DFT results

Task: estimate the DFT-r2SCAN result for NaSr2InI2Br4 (P1) (pressurized to 0.5 GPa).
Answer: lowest optical phonon at the zone centre (negative if imaginary) 27.14 cm⁻¹, mean electronic relative permittivity 3.317 and long-wavelength refractive index (mean over directions) 1.821

Task: estimate the HSEsol result for CrB-type ScSi.
Answer: lowest optical phonon at the zone centre (negative if imaginary) 196.5 cm⁻¹

Q: What does DFT (LDA) give for Hg3ZnSe4 (I-42m)?
A: The lowest optical phonon at the zone centre (negative if imaginary) is 24.33 cm⁻¹.

Task: estimate the DFT-r2SCAN result for CsRbNa2Ti2O6 (Amm2) (+2.4% uniaxial strain along [100]).
Answer: lowest optical phonon at the zone centre (negative if imaginary) 43.59 cm⁻¹, mean electronic relative permittivity 3.314 and long-wavelength refractive index (mean over directions) 1.820

Task: estimate the r2SCAN+D3(BJ) result for In3GaTe2SeS (Cm) (applied [001]–[010] shear of +4.5%).
Answer: lowest optical phonon at the zone centre (negative if imaginary) 39.01 cm⁻¹

Q: What does HISS give for Y2C3N6 (C2/m) ((001) in-plane biaxial strain of -3%)?
A: The lowest optical phonon at the zone centre (negative if imaginary) is 120.8 cm⁻¹.

Q: What does SevenNet-l3i5 (machine-learned potential) give for CuAgIn4 (P4/mmm) (in the AuAgIn4 lattice)?
A: The lowest optical phonon at the zone centre (negative if imaginary) is 45.39 cm⁻¹.

Task: estimate the HSE06+D3 result for Sn3H12GaN (R3m) (remark: doubtful: two programs disagree under rVV10).
Answer: lowest optical phonon at the zone centre (negative if imaginary) -77.57 cm⁻¹

Task: estimate the DFT-r2SCAN result for SrOs2O6 (P-31m) (+1% biaxial strain in the (0001) plane).
Answer: lowest optical phonon at the zone centre (negative if imaginary) 101.5 cm⁻¹

Task: estimate the DFT-PBEsol result for TiVMoRu (F-43m).
Answer: lowest optical phonon at the zone centre (negative if imaginary) 208.6 cm⁻¹, electron-phonon coupling constant λ 0.430 and electrons' mean free path at 300 K 6.590 nm

Q: What does CAM-B3LYP give for CsRb2BiF6 (R3)?
A: The lowest optical phonon at the zone centre (negative if imaginary) is 60.46 cm⁻¹.

Task: estimate the DFT-PBEsol result for Cs3Rb2AgSb2 (R-3m).
Answer: lowest optical phonon at the zone centre (negative if imaginary) 31.50 cm⁻¹, mean electronic relative permittivity 7.198 and long-wavelength refractive index (mean over directions) 2.683

Task: estimate the DFT-HSE06 result for chalcopyrite ZnSnAs2 (I-42d) (+1% biaxial strain parallel to (001), zero out-of-plane strain).
Answer: lowest optical phonon at the zone centre (negative if imaginary) 67.98 cm⁻¹

Q: What does DFT-PBEsol give for Sn3GeO8 (P-4m2) (at 2.5 GPa)?
A: The lowest optical phonon at the zone centre (negative if imaginary) is 50.13 cm⁻¹, the mean electronic relative permittivity is 4.199, the long-wavelength refractive index (mean over directions) is 2.049 and the birefringence (extraordinary less ordinary index) is 0.012.

Q: What does DFT-PBEsol give for BaMgSiSn2 (I-4m2)?
A: The lowest optical phonon at the zone centre (negative if imaginary) is 27.12 cm⁻¹.

Q: What does DFT-r2SCAN give for VMnAl2 (F-43m)?
A: The lowest optical phonon at the zone centre (negative if imaginary) is 215.6 cm⁻¹.